First-principles data

According to r2SCAN+U+rVV10, Mg2NiI6 [P-31m] has a net magnetization of 0.0 μ_B/atom.
In the lab, FeYbO3 (Pnma) shows a saturation moment per atom of 0.009 μB (orthoferrite, in a saturating field, weak ferromagnetic moment of canted antiferromagnet). According to r2SCAN+U, orthoferrite FeYbO3 has a net magnetization of 0.0 μ_B/atom.
According to r2SCAN meta-GGA, ZnFeZr3 [Fmmm] has a net magnetization of 0.0 μ_B/atom.
According to r2SCAN meta-GGA, Ag2Pd5Mn [I4/mmm] has a net magnetization of 0.6 μ_B/atom.